First-principles data

HSE06 hybrid DFT run on Ba2SrWO6 [Fm-3m], on the lattice of Ba2SrSeO6 finished: theoretical smallest direct gap = 4.502 eV
DD-r2SCANH run on ordered Sc₀.₅Al₀.₂₅Ga₀.₂₅N [No. 12], +2.4% biaxial strain in the (001) plane finished: theoretical bandgap energy = 2.5 eV